LDA run on rhombohedral Cs3Na3As2 [#166], neutral missing cesium atom (V_Cs) (13-fold site), 32 atoms/cell (remark: doubtful: the moment doesn't fit the electron count, so bands are partly filled on this k-mesh) finished: net spin magnetic moment per cell = 0.785 Bohr magnetons, highest spin magnetic moment among all atomic sites = 0.062 Bohr magnetons